Calculated properties

transition-state theory on HSE06-D3(BJ)//r2SCAN+rVV10 predicts that the reaction Si-H* + Ru(PhEt)(Et-chd) → Si-Ru(Et-chd)(PhEt·H)* (Ru(PhEt)(Et-chd) = (1-ethyl-1,4-cyclohexadiene)(ethylbenzene)ruthenium) on 4H-SiC(0001) slab with every top-layer silicon atom terminated by one hydrogen atom (lateral cell area 0.98 nm², under 10 Pa of gas) (remark: r2SCAN+rVV10 missed its lab check on sticking probabilities; a higher saddle may lie on the way; a lower path may exist; crowded by its periodic images; on the hexagonally stacked one of this polytype's two terraces; with estimated vibrations) has a decadic logarithm of the rate coefficient in s⁻¹ for reaction out of the adsorbed state at 250 °C of -9.0.
transition-state theory on rev-vdW-DF2//r2SCAN+rVV10 predicts that the reaction [C5H14NSi]* + Ta(NtBu)(NMe2)3 → NMe2* + [C5H14NSi]Ta(NtBu)(NMe2)2* (Ta(NtBu)(NMe2)3 = (tert-butylimido)tris(dimethylamido)tantalum) at a full inhibitor layer of (dimethylamino)trimethylsilane (bound by SiMe3(NMe2) → SiC5H14N* + ½ H2; 2.0 per nm²) on bare molybdenum(110) (lateral cell area 1.54 nm², under 10 Pa of gas) (remark: not checked against measurements; an unconfirmed saddle; with estimated vibrations) has a decadic logarithm of the rate coefficient in s⁻¹ for reaction out of the adsorbed state at 250 °C of -9.9.
transition-state theory on rev-vdW-DF2//r2SCAN+rVV10 gives the reaction Hf(NMe2)4 → Hf(NMe2)3* + NMe2* (Hf(NMe2)4 = tetrakis(dimethylamido)hafnium) at a full inhibitor layer of 3-hexyne (bound by hexyne + H* → C6H11*; 2.7 per nm²), less one molecule per cell, on amorphous MoO3 slab with a surface OH density of 4.1 per nm², modeling the native oxide on molybdenum (lateral cell area 1.46 nm², under 10 Pa of gas) (remark: not checked against measurements; a surface atom is drawn up, over an unknown barrier; from a constrained structure, not a true saddle; one patch of a glass that a learned potential made; with estimated vibrations) a decadic logarithm of the rate coefficient in s⁻¹ for reaction out of the adsorbed state at 250 °C of 8.3.
transition-state theory on optB88-vdW//r2SCAN+rVV10 gives the reaction Hf(OtBu)4 → C16H35HfO4* + H* (by C-H scission, with the H going to the surface's N; Hf(OtBu)4 = tetrakis(tert-butoxo)hafnium) on pristine (100) surface of TiN (lateral cell area 1.78 nm², under 10 Pa of gas) (remark: r2SCAN+rVV10 missed its lab check on sticking probabilities) a decadic logarithm of the rate coefficient in s⁻¹ for reaction out of the adsorbed state at 250 °C of 0.4.
transition-state theory on ωB97M-V//r2SCAN+rVV10 gives the reaction Mo(CO)2(NO)* + H2 → MoH(CO)2(NO)* + H* (with that H on an atom that held the fragment) on β-Si3N4(0001) with 6.0 OH and 6.0 NH per nm², carrying the product of O-H* + Mo(MeCp)(CO)2(NO) → O-Mo(CO)2(NO)* + MeCpH (lateral cell area 1.50 nm², under 10 Pa of gas) (remark: not checked against measurements; the precursor's own reaction is doubtful; the slab has a lower form; with estimated vibrations) a decadic logarithm of the rate coefficient in s⁻¹ for reaction out of the adsorbed state at 250 °C of 2.0.
transition-state theory on optB88-vdW//r2SCAN+rVV10 gives the reaction O-H* + Si2H6 → O-SiH3* + SiH4 on amorphous HfO2 with 6.7 OH per nm² (1.19 nm² cell, gas at 10 Pa) (remark: r2SCAN+rVV10 missed its lab check on sticking probabilities; one patch of a glass that a learned potential made; with estimated vibrations) a decadic logarithm of the rate coefficient in s⁻¹ for reaction out of the adsorbed state at 250 °C of 0.9.
transition-state theory on optB88-vdW//r2SCAN+rVV10 predicts that the reaction Ge-H* + MoO2Cl2 → Ge-(MoO2Cl2·H)* on H/Ge(100)-(2×1) at one H per dimer atom (lateral cell area 1.28 nm², under 10 Pa of gas) (remark: r2SCAN+rVV10 missed its lab check on sticking probabilities; with estimated vibrations) has a decadic logarithm of the rate coefficient in s⁻¹ for reaction out of the adsorbed state at 250 °C of 5.4.
transition-state theory on rev-vdW-DF2//r2SCAN+rVV10 gives the reaction MoO2Cl2 → MoO2Cl2* (between the inhibitors) at a full inhibitor layer of butanethiol (bound by BuSH → C4H9S* + ½ H2; 6.5 per nm²), less one molecule per cell, on pristine (110) surface of NiAl (lateral cell area 0.92 nm², under 10 Pa of gas) (remark: not checked against measurements; from a constrained structure, not a true saddle; the adsorbed precursor is ionized, so this holds only at about one per cell; the reference layer relaxed to a lower form; the top may be a constrained point on the way into the layer; with estimated vibrations) a decadic logarithm of the rate coefficient in s⁻¹ for reaction out of the adsorbed state at 400 °C of 4.7.
transition-state theory on optB88-vdW//r2SCAN+rVV10 gives the reaction Ru(dmpd)2 → Ru(dmpd)* + dmpd* (Ru(dmpd)2 = bis(2,4-dimethylpentadienyl)ruthenium) at a full inhibitor layer of butanethiol (bound by BuSH → C4H9S* + ½ H2; 6.1 per nm²), less one molecule per cell, on bare copper(111) (lateral cell area 1.48 nm², under 10 Pa of gas) (remark: not checked against measurements; a surface atom is drawn up, over an unknown barrier; from a constrained structure, not a true saddle; its electronic state is in doubt; with estimated vibrations) a decadic logarithm of the rate coefficient in s⁻¹ for reaction out of the adsorbed state at 250 °C of -31.2.
transition-state theory on optB88-vdW//r2SCAN+rVV10 predicts that the reaction O-H* + HfCp(OMe)3 → O-Hf(OMe)3* + CpH (HfCp(OMe)3 = (cyclopentadienyl)trimethoxohafnium) on disordered RuO2 layer on Ru(0001), with 3.8 OH per nm² (a model of ruthenium's native oxide) (1.57 nm² cell, gas at 10 Pa) (remark: r2SCAN+rVV10 missed its lab check on sticking probabilities; includes a change of the surface's moments; includes a rearrangement of the surface; its electronic state is in doubt; one patch of a glass that a learned potential made; with estimated vibrations) has a decadic logarithm of the rate coefficient in s⁻¹ for reaction out of the adsorbed state at 250 °C of 0.5.
transition-state theory on rev-vdW-DF2//r2SCAN+rVV10 gives the reaction Si-H* + Hf(MeCp)2Me(OMe) → Si-Hf(MeCp)2(OMe)* + CH4 (Hf(MeCp)2Me(OMe) = methoxo(methyl)bis(methylcyclopentadienyl)hafnium) on (2×1)-reconstructed Si(100) with each dimer capped by one NH2 and one H (NH2 groups all on the same side of the row) (lateral cell area 1.18 nm², under 10 Pa of gas) (remark: this method missed its lab check on sticking probabilities; crowded by its periodic images; with estimated vibrations) a decadic logarithm of the rate coefficient in s⁻¹ for reaction out of the adsorbed state at 250 °C of -2.1.
transition-state theory on rev-vdW-DF2//r2SCAN+rVV10 predicts that the reaction Hf(OiPr)4 → C12H27HfO4* + H* (by C-H scission, with the H going to the surface's N; Hf(OiPr)4 = tetraisopropoxohafnium) on bare cubic TaN(100), distorted (1.54 nm² cell, gas at 10 Pa) (remark: this method missed its lab check on sticking probabilities; a structure isn't fully relaxed; its electronic state is in doubt; the ideal slab's distortion is peculiar to this cell; with estimated vibrations) has a decadic logarithm of the rate coefficient in s⁻¹ for reaction out of the adsorbed state at 250 °C of 0.3.
transition-state theory on optB88-vdW//r2SCAN+rVV10 gives the reaction [C3H3N2]* + Ru(tmm)(CO)3 → [C3H3N2]Ru(tmm)(CO)2* + CO (Ru(tmm)(CO)3 = tricarbonyl(trimethylenemethane)ruthenium) at a full inhibitor layer of imidazole (bound by imidazole → C3H3N2* + ½ H2; 4.4 per nm²) on bare ruthenium(0001) (lateral cell area 1.57 nm², under 10 Pa of gas) (remark: not checked against measurements; a spectator ligand has slipped on or left its metal; an unconfirmed saddle; the top may be a constrained point on the way into the layer; with estimated vibrations) a decadic logarithm of the rate coefficient in s⁻¹ for reaction out of the adsorbed state at 250 °C of -0.6.
transition-state theory on optB88-vdW//r2SCAN+rVV10 predicts that the reaction [C8H18O3P]H* + HfCl4 → [C8H18O3P]HfCl3* + HCl at a full inhibitor layer of octylphosphonic acid (bound by OctPO3H2 → PC8H18O3* + ½ H2; 5.4 per nm²) on bare tungsten(110) (lateral cell area 1.48 nm², under 10 Pa of gas) (remark: not checked against measurements; from a constrained structure, not a true saddle; with estimated vibrations) has a decadic logarithm of the rate coefficient in s⁻¹ for reaction out of the adsorbed state at 250 °C of -32.3.
transition-state theory on HSE06-D3(BJ)//r2SCAN+rVV10 gives the reaction [C4H9S]* + Ru(tmm)(CO)3 → [C4H9S]Ru(tmm)(CO)2* + CO (Ru(tmm)(CO)3 = tricarbonyl(trimethylenemethane)ruthenium) at a full inhibitor layer of butanethiol (bound by BuSH + OH* → C4H9S* + H2O; 5.7 per nm²), less one molecule per cell, on wz-CoO(0001) with 5.7 bridging OH nm⁻², as a model of the native oxide on cobalt (lateral cell area 1.40 nm², under 10 Pa of gas) (remark: not checked against measurements; from a constrained structure, not a true saddle; with estimated vibrations) a decadic logarithm of the rate coefficient in s⁻¹ for reaction out of the adsorbed state at 250 °C of -29.8.
transition-state theory on HSE06-D3(BJ)//r2SCAN+rVV10 gives the reaction Hf(NEtMe)4 → Hf(NEtMe)3* + NEtMe* (Hf(NEtMe)4 = tetrakis(ethylmethylamido)hafnium) on amorphous InGaZnO4 with 6.9 OH per nm² (2.33 nm² cell, gas at 10 Pa) (remark: r2SCAN+rVV10 missed its lab check on sticking probabilities; a higher saddle may lie on the way; a lower path may exist; includes a rearrangement of the surface; one patch of a glass that a learned potential made; the adsorbed molecule has a nearly broken bond; the slab has a lower form; with estimated vibrations) a decadic logarithm of the rate coefficient in s⁻¹ for reaction out of the adsorbed state at 250 °C of 2.6.